[r2SCAN+rVV10] MgCp2 adsorbed on GaN(0001), with NH2 on three in four of the top Ga atoms and NH3 on the rest, associative (non-dissociative) adsorption at 0.95 nm⁻² (remark: the slab has an unscreened polarization field): shortest non-bonded adsorbate H to surface N distance = 2.58 Å, largest change in Mg-C bond length on adsorption = 0.012 Å